DFT results

| compound | symmetry | observed | functional | remark | computed band gap [eV] |
|---|---|---|---|---|---|
| Sm₂S₃ | Pnma | band gap 1.71 eV (orthorhombic) | HSE06+D3 | 4f levels left out | 1.4 |
| NdBN | Cmcm | - | DFT-HSE06 | 4f levels left out | 0.0 |
| SnHgAg₂Se₃S | P1 | - | r²SCAN+rVV10 | - | 0.4 |
| CrAl₃Zn₂O₈ | R-3m | - | DFT-HSE06 | - | 5.2 |
| Ta₃₂CaSr₇O₈₈ | P312 | - | DFT-r2SCAN | - | 4.0 |
| beta-GaS | P63/mmc | band gap 2.5 eV | DFT-HSE06 | - | 2.3 |
| NaCa₂Ge₃O₉H | P-1 | - | TASK | - | 5.6 |
| Ga₂MgSiN₄ | I-42m | - | DD-r²SCANH with spin-orbit coupling | - | 4.9 |
| TaBi₁₅Ba₂₄O₆₄ | R3m | - | DFT-HSE06 | - | 3.0 |
| CdCs₂Te₂ | Ibam | - | r²SCAN+rVV10 | - | 2.5 |
| ScBiSe | P4/nmm | - | DFT-HSE06 | - | 0.0 |
| Cd₂SiS₄ | I-4 | - | DFT-HSE06 | - | 3.1 |